Calculated properties

Task: estimate the r2SCAN result for Co incorporated on the Fe sublattice in FeKTe2 (space group C2/c) (1-in-8 doping, with +3% equibiaxial strain parallel to (010)) (remark: doubtful: the moment doesn't fit the electron count, so bands are partly filled on this k-mesh).
Answer: net spin magnetization integrated over the cell 1.698 Bohr magnetons and largest local magnetic moment (spin contribution) 3.331 Bohr magnetons

Q: What does PBEsol give for a neutral Si vacancy (site 4 of 4) in GeSi2N4 (space group Pm) (28-atom cell)?
A: The net spin magnetization integrated over the cell is 3.996 Bohr magnetons.

Task: estimate the LDA result for a neutral vacancy on the Cl sublattice in CsCl (space group Cmmm) (32-atom supercell at -3% (110) epitaxial strain).
Answer: net spin magnetization integrated over the cell 1 Bohr magnetons and largest local magnetic moment (spin contribution) 0.008 Bohr magnetons

Q: What does PBE give for a neutral vacancy on the Ga sublattice in chalcopyrite GaAgS2 (32 atoms/cell) (remark: doubtful)?
A: The net spin magnetization integrated over the cell is 0.286 Bohr magnetons and the largest local magnetic moment (spin contribution) is 0.026 Bohr magnetons.

Task: estimate the r2SCAN result for Se incorporated on the N sublattice (site 2 of 8) in Si3Ge3N8 (space group Pm) (x_Se = 6.25%).
Answer: net spin magnetization integrated over the cell 1 Bohr magnetons and largest local magnetic moment (spin contribution) 0.252 Bohr magnetons

Task: estimate the PBE+D3(BJ) result for neutral H at an interstitial site in Mo2Se3Te (space group P3m1) (24 atoms/cell) (remark: doubtful).
Answer: net spin magnetization integrated over the cell 0.264 Bohr magnetons and largest local magnetic moment (spin contribution) 0.066 Bohr magnetons

Task: estimate the AM05 result for a neutral vacancy on the Li sublattice (2-fold site) in Li6O2ClBr (space group P4/mmm) (30 atoms/cell).
Answer: net spin magnetization integrated over the cell 0.946 Bohr magnetons and largest local magnetic moment (spin contribution) 0.306 Bohr magnetons

Q: What does PBEsol+U give for Ni incorporated on the Li sublattice in MnLiF3 (space group R-3) (on 1 of 8 sublattice sites)?
A: The net spin magnetization integrated over the cell is 1.074 Bohr magnetons and the largest local magnetic moment (spin contribution) is 4.630 Bohr magnetons.

Task: estimate the PBE result for Co incorporated on the Mn sublattice in MnNaO2 (space group P2/c) (on 1 of 8 sublattice sites).
Answer: net spin magnetization integrated over the cell 2 Bohr magnetons and largest local magnetic moment (spin contribution) 3.052 Bohr magnetons

Q: What does PBEsol give for Bi incorporated on the Te sublattice (next to 2 Cd, 1 Mg and 1 Zn) in ZnCd2MgTe4 (space group Amm2) (on 1 of 16 sublattice sites) (remark: doubtful)?
A: The net spin magnetization integrated over the cell is 0.250 Bohr magnetons and the largest local magnetic moment (spin contribution) is 0.045 Bohr magnetons.

Q: What does PBEsol give for Bi incorporated on the Mo sublattice in MoWSSe3 (space group P3m1) (on 1 of 4 sublattice sites) (remark: doubtful)?
A: The net spin magnetization integrated over the cell is 0.000 Bohr magnetons and the largest local magnetic moment (spin contribution) is 0.000 Bohr magnetons.

Q: What does LDA give for a neutral Ge vacancy in rutile GeO2 (space group P42/mnm) (24-atom cell) (remark: doubtful: the moment doesn't fit the electron count, so bands are partly filled on this k-mesh)?
A: The net spin magnetization integrated over the cell is 3.656 Bohr magnetons and the largest local magnetic moment (spin contribution) is 0.495 Bohr magnetons.

Task: estimate the PBE result for Ge substituting for Sb (6-fold site) in a sheet of Sb2Se3 (4.17% Ge).
Answer: net spin magnetization integrated over the cell 1 Bohr magnetons and largest local magnetic moment (spin contribution) 0.154 Bohr magnetons

Q: What does r2SCAN+rVV10 give for a neutral vacancy on the Ga sublattice in corundum-type Ga2O3 (40 atoms/cell)?
A: The net spin magnetization integrated over the cell is 3 Bohr magnetons and the largest local magnetic moment (spin contribution) is 0.550 Bohr magnetons.

Task: estimate the r2SCAN+rVV10 result for S incorporated on the Cl sublattice in FeOCl (space group P2/c) (on 1 of 12 sublattice sites).
Answer: net spin magnetization integrated over the cell 0.925 Bohr magnetons and largest local magnetic moment (spin contribution) 3.714 Bohr magnetons

Task: estimate the PBE+rVV10L result for Cu incorporated on the Pb sublattice (site 2 of 2) in TiZrPb2O6 (space group P4mm) (on 1 of 6 sublattice sites).
Answer: net spin magnetization integrated over the cell 0.997 Bohr magnetons and largest local magnetic moment (spin contribution) 0.518 Bohr magnetons